[PET-MAD-S 1.6 (machine-learned potential)] SnSi₅ (P2₁/m), +2% biaxial strain in the (001) plane, other dimensions held: total energy per atom referenced to zero strain = 9.951 meV/atom, average of the two in-plane principal stresses (tension taken as positive) = 3.449 GPa
[DFT (LDA)] hexagonal lanthanum sesquioxide, -0.75% uniaxial strain along [1-100]: total energy per atom referenced to zero strain = 0.304 meV/atom, uniaxial stress (tension positive) = -0.820 GPa